crystal	symmetry	system	method	work function φ [eV]
gamma-TiCu	P4/nmm	(100) face, 9.2 Å film	DFT (PBE)	3.61
WMo2	-	(001) thin film, about 13 Å thick ({110} on the underlying cubic axes)	DFT (PBEsol)	4.66